Simulation summary

W (Im-3m), randomly distributed substitutional Ar on W sites, N_defects/N_sites = 6.0/100, static ions, directional average by r²SCAN + Kubo-Greenwood on PBEsol geometries (remark: spin-orbit coupling, which is left out, would probably raise it) → residual resistivity ρ_0 78.4 micro-ohm cm, ratio of residual resistivity ρ_0 to defect content 13 μΩ cm per % of sites